DFT results

Crystal; Symmetry; Method; Result
trigonal AlB7P8; P3m1; PET-OMat-S (machine-learned potential); heat of formation -0.30 eV/atom
tetragonal Ga3ZnLa; I-4m2; MACE-MPA-0 (machine-learned potential); bulk modulus B0 68 GPa